Computed values

HfWO4 [Pc] by GGA-PBE -> formation energy -2.52 eV per atom
ZrFe6SiGe5 [P-6m2, no. 187] by MACE-MPA-0 (machine-learned potential) -> formation energy -0.31 eV per atom